First-principles data

| Formula | Symmetry | Case | Functional | Remark | Average electron effective mass [m_0] |
|---|---|---|---|---|---|
| Tl2ReBr6 | C2/m | sheet, 2 layers | rVV10 | not the ground state | 0.86 |
| Br$_{6}$Mg$_{2}$V | #12 | - | r²SCAN+D3(BJ) | doubtful: differences from other cells or methods may come from unequal k-meshes, smearings or other settings | 1.81 |
| OSrTeZn | #186 | - | r2SCAN | - | 0.22 |
| LaHfSbO6 | P312 | - | r2SCAN | - | 0.55 |
| HgMg$_{2}$S$_{2}$Se | #8 | - | AK13 | - | 0.33 |
| In$_{2}$Te$_{5}$ | #12 | - | LDA | - | 0.31 |
| BrRhTe | #160 | - | PBEsol | - | 0.65 |
| AcSe$_{2}$Tl | #166 | - | BEEF-vdW | - | 0.24 |
| N$_{2}$Se$_{2}$Sr$_{5}$ | #12 | - | r2SCAN | - | 0.28 |
| Br$_{4}$InOTa | #5 | - | LDA | - | 0.68 |
| Si₄SOSe₆ | Cm, #8 | - | r2SCAN | - | 0.96 |
| GdNb$_{2}$O$_{8}$Y | #119 | - | r2SCAN | - | 0.99 |
| Br$_{6}$CaIn$_{2}$Pb | #146 | - | LDA | doubtful | 1.15 |
| AlNbO$_{4}$ | #15 | - | LAK | doubtful | 4.22 |
| AsCa$_{2}$Li$_{8}$P$_{3}$ | #6 | - | LMBJ | doubtful | 0.51 |
| CsKSc$_{2}$Te$_{4}$ | #12 | - | r2SCAN | doubtful | 0.71 |
| InSSb | #12 | two-dimensional (2D) nanosheet, 1 monolayer | r²SCAN+D3(BJ) | - | 0.27 |
| Cd$_{4}$S$_{4}$TeZn | #44 | - | PBEsol | - | 0.09 |
| S$_{2}$SnZn | #8 | two-dimensional (2D) nanosheet, 3 monolayers | rVV10 | - | 0.35 |
| Y2CI2 | P-3m1 | sheet, 1 layer | optB86b-vdW | - | 0.31 |
| Ba$_{3}$Bi$_{3}$LiO$_{12}$Sr | #166 | - | r2SCAN | - | 0.32 |
| RbLiCdTe2 | I-4m2 | - | HSE06 | - | 0.18 |
| CaS$_{3}$Sn$_{2}$ | #139 | - | LDA | doubtful: the gap is so narrow that the bands may be inverted | 0.09 |
| Ca$_{3}$ClI$_{2}$P | #123 | - | r²SCAN-L | - | 0.40 |